Computed values

With PET-OMat-S+D3(BJ) (machine-learned potential), we obtain for ScCl₃ (space group R3̄, no. 148) a formation energy of -2.42 eV/atom. When it is measured, the formation enthalpy is -922 kJ/mol, or -2.39 eV/atom (298 K).

With r2SCAN meta-GGA, we obtain for AlSb (010) (space group Cm, no. 8) (6.4 Å film) (remark: doubtful) a near-Fermi-level density of states (DOS, window half-width ≈ 0.2 eV) of 0.230 states/eV per atom.